{"formula": "Ti₃NbMoGa₃", "sg": "P4mm", "xc": "GGA-PBEsol", "DOS within ~0.2 eV of E_F [states/eV per atom]": 1.046}
{"formula": "CsBiSeS", "sg": "Cm", "xc": "GGA-PBEsol", "remark": "doubtful", "static ε_r": 33.8}
{"formula": "SnCd₄Se₅", "sg": "I4̄", "case": "+1% biaxial strain in the (001) plane", "xc": "GGA-PBEsol", "remark": "without LO-TO splitting", "ω_max(Γ) [1/cm]": 180}
{"formula": "AlZr4InC2", "sg": "P-6m2", "xc": "HSE06 hybrid DFT", "formation energy from the elements [eV per atom]": -0.83}
{"formula": "SrAg₆F₈", "sg": "R3̄", "xc": "r2SCAN meta-GGA", "remark": "doubtful: it relaxed to a cell whose proportions differ from the given one's by over 8%", "formation energy from the elements [eV per atom]": -1.72}
{"formula": "HfSeTe", "sg": "P3m1", "case": "at 3 GPa", "xc": "HSE06+D3(BJ)", "calculated band-gap energy [eV]": 0.00}
{"formula": "LaTi₂SnC", "sg": "P4/mmm", "xc": "r2SCAN+SOC", "largest local magnetic moment (spin contribution) [μB]": 1.014, "maximum absolute site-resolved orbital moment m_orb [μB]": 0.032}
{"formula": "V₆Mo₃ZnSn₂", "sg": "Immm", "xc": "r2SCAN meta-GGA", "remark": "doubtful", "net spin moment [μB per atom]": 0.68}
{"formula": "Rb₂PdS₂", "sg": "Immm", "case": "+1% uniaxial strain along [100], other dimensions held", "xc": "GGA-PBEsol", "remark": "without LO-TO splitting", "ω_max(Γ) [1/cm]": 316}
{"formula": "SnGe₃Se₂STe", "sg": "Pm", "xc": "r2SCAN+rVV10", "average volume per atom [Å3/atom]": 25.4}
{"formula": "Li₃ErBi₂", "sg": "P3̄m1", "xc": "HSE06 hybrid DFT", "calculated band-gap energy [eV]": 0.00}
{"formula": "r-BN", "sg": "R3m", "case": "+1.5% biaxial strain in the (0001) plane", "xc": "GFN1-xTB (tight binding)", "elastic strain energy [meV atom⁻¹]": 13.37, "⟨σ_∥⟩ (tension positive) [GPa]": 14.92}
{"formula": "CaPdRuSi₂", "sg": "I4̄m2", "xc": "MACE-MPA-0 (machine-learned potential)", "remark": "without LO-TO splitting", "ω_max(Γ) [1/cm]": 340}
{"formula": "Li₂Zn₂PSb", "sg": "R3m", "xc": "r2SCAN meta-GGA", "hole effective mass m_h* harmonically averaged over directions [m_0]": 0.167, "modulus of rigidity (Hill average) [GPa]": 38.09, "Young's modulus (Voigt–Reuss–Hill average) [GPa]": 93.19, "C11 [GPa]": 103.4, "C12 [GPa]": 35.05}
{"formula": "RhAsSe", "sg": "P2₁3", "case": "at 20 GPa", "xc": "HSE06 hybrid DFT", "calculated lowest direct bandgap [eV]": 2.146}
{"formula": "Ag₂CdGeTe₂Se₂", "sg": "C2", "case": "+1.5% biaxial strain in the (100) plane", "xc": "r2SCAN meta-GGA", "remark": "without LO-TO splitting", "ω_max(Γ) [1/cm]": 249}